{"formula": "LaPdHg", "sg": "P-62m, hexagonal", "xc": "isotropic Eliashberg theory in PBEsol", "superconducting critical temperature Tc from the isotropic Eliashberg equations [K]": 0.5}